Calculated properties

r2SCAN+rVV10 run on monoclinic HgB2F6 (C2/c) finished: average Bader charge of Hg = 0.06 e, average Bader charge of B = 2.51 e, average Bader charge of F = -0.85 e
r2SCAN+rVV10 run on monoclinic Mg(HSO4)2·H2O (P2_1/c) finished: average Bader charge of Mg = 1.80 e, average Bader charge of H = 0.65 e, average Bader charge of S = 4.10 e, average Bader charge of O = -1.40 e
DFT (r2SCAN) run on monoclinic AgPt2Sr2 (C2/c) finished: average Bader charge of Sr = 1.36 e, average Bader charge of Pt = -1.15 e, average Bader charge of Ag = -0.41 e
r2SCAN+U run on rhombohedral MnTiB2O6 (R-3) finished: average Bader charge of Mn = 1.62 e, average Bader charge of Ti = 2.46 e, average Bader charge of B = 2.42 e, average Bader charge of O = -1.49 e
DFT (r2SCAN) run on monoclinic W3Ta (Cm) finished: average Bader charge of Ta = 0.69 e, average Bader charge of W = -0.23 e
DFT (r2SCAN) run on HfCu4Al8 (I4/mmm) finished: average Bader charge of Hf = 1.20 e, average Bader charge of Cu = -1.71 e, average Bader charge of Al = 0.70 e
DFT (r2SCAN) run on chalcopyrite ZnSiN2 finished: average Bader charge of Zn = 1.13 e, average Bader charge of Si = 3.17 e, average Bader charge of N = -2.15 e
DFT (r2SCAN) run on orthorhombic GaMg2 (Cmcm) finished: average Bader charge of Mg = 1.36 e, average Bader charge of Ga = -2.71 e
DFT (r2SCAN) run on tetragonal Ga3InZn4Sr2 (P-4m2) finished: average Bader charge of Sr = 1.36 e, average Bader charge of Zn = -0.28 e, average Bader charge of In = -0.17 e, average Bader charge of Ga = -0.47 e
DFT (r2SCAN) run on orthorhombic GaAu3Ca2 (Pmm2) finished: average Bader charge of Ca = 1.45 e, average Bader charge of Au = -0.97 e, average Bader charge of Ga = 0.01 e
r2SCAN+U run on monoclinic NiCa2SbO6 (P2_1/m) finished: average Bader charge of Ca = 1.61 e, average Bader charge of Ni = 1.47 e, average Bader charge of Sb = 3.06 e, average Bader charge of O = -1.29 e
DFT (r2SCAN) run on Hf2NbFe8Al (R3m) finished: average Bader charge of Hf = 1.39 e, average Bader charge of Nb = 0.82 e, average Bader charge of Fe = -0.55 e, average Bader charge of Al = 0.78 e
DFT (r2SCAN) run on Sc3Co7Zn2 (R-3m) finished: average Bader charge of Sc = 1.54 e, average Bader charge of Co = -0.58 e, average Bader charge of Zn = -0.28 e
DFT (r2SCAN) run on tetragonal In8RhCa2 (P4/mmm) finished: average Bader charge of Ca = 1.29 e, average Bader charge of Rh = -1.00 e, average Bader charge of In = -0.20 e
r2SCAN+U run on Ba3Fe2ZrO9 (P-3m1) finished: average Bader charge of Ba = 1.58 e, average Bader charge of Fe = 1.95 e, average Bader charge of Zr = 2.58 e, average Bader charge of O = -1.25 e
DFT (r2SCAN) run on beta-BaZrP2O8 finished: average Bader charge of Ba = 1.72 e, average Bader charge of Zr = 2.81 e, average Bader charge of P = 3.90 e, average Bader charge of O = -1.54 e
DFT (r2SCAN) run on tetragonal Al5GaZn (P4/mmm) finished: average Bader charge of Zn = -1.38 e, average Bader charge of Ga = -0.84 e, average Bader charge of Al = 0.44 e
DFT (r2SCAN) run on triclinic La2SiO7C (P-1) finished: average Bader charge of La = 2.28 e, average Bader charge of Si = 3.30 e, average Bader charge of C = 2.40 e, average Bader charge of O = -1.46 e
r2SCAN+rVV10 run on K4AgU3S8 (R-3m) finished: average Bader charge of K = 0.80 e, average Bader charge of Ag = 0.49 e, average Bader charge of U = 2.05 e, average Bader charge of S = -1.23 e
DFT (r2SCAN) run on tetragonal Ni6MnV (P4/mmm) finished: average Bader charge of V = 1.17 e, average Bader charge of Mn = 0.70 e, average Bader charge of Ni = -0.31 e
DFT (r2SCAN) run on orthorhombic IrRuV (Cmcm) finished: average Bader charge of V = 1.18 e, average Bader charge of Ru = -0.28 e, average Bader charge of Ir = -0.90 e
r2SCAN+rVV10 run on trigonal LaSrKCl6 (P-31c) finished: average Bader charge of K = 0.88 e, average Bader charge of Sr = 1.63 e, average Bader charge of La = 2.13 e, average Bader charge of Cl = -0.77 e
r2SCAN+rVV10 run on CsSmZnTe3 (Cmcm) finished: average Bader charge of Cs = 0.79 e, average Bader charge of Sm = 1.77 e, average Bader charge of Zn = 0.53 e, average Bader charge of Te = -1.03 e
DFT (r2SCAN) run on La4Au2N (I4/mmm) finished: average Bader charge of La = 1.44 e, average Bader charge of Au = -1.97 e, average Bader charge of N = -1.82 e